First-principles data

According to r²SCAN, an In atom (bonded to 6 O; 2.88 Å from the defect) at interstitial H (charge +1; as a hydroxyl; nearest metals Zn at 2.3 Å, Zn at 2.4 Å, In at 2.6 Å, In at 2.8 Å and In at 2.9 Å) in amorphous indium-zinc oxide (1:3 In:Zn) (remark: not checked against measurements; a learned potential made the glass; without the cell's charged background, about 0.2 eV higher per unit of positive charge; with the core hole its sign may differ) has an initial-state In 1s binding-energy shift (relative to its element's mean in the defect-free film) of 0.01 eV and an initial-state In 1s binding-energy shift (relative to the same atom without the defect) of 0.34 eV. According to r²SCAN, an In atom (bonded to 5 O and 1 H; to 6 O without the defect; 1.93 Å from the defect) at an O vacancy holding two H (charge 0; as two H on metals; the missing O was bonded to 3 In and 1 Zn; nearest metals In at 2.2 Å, Zn at 2.2 Å, In at 2.3 Å, In at 2.5 Å and Ga at 3.2 Å) in amorphous mixed oxide of indium, gallium and zinc in the atomic proportions 4:1:1 (remark: not checked against measurements; a learned potential made the glass; with the core hole its sign may differ) has an initial-state In 1s binding-energy shift (relative to its element's mean in the defect-free film) of -0.04 eV and an initial-state In 1s binding-energy shift (relative to the same atom without the defect) of 0.41 eV.